Computed values

Within DFT (PBEsol), CdCN2 (R-3m) (remark: doubtful) is found to have an in-plane (⊥ c) lattice thermal conductivity at 300 K of 5.590 W/(m K) and a c-axis κ_lat at 300 K of 7.764 W/(m K).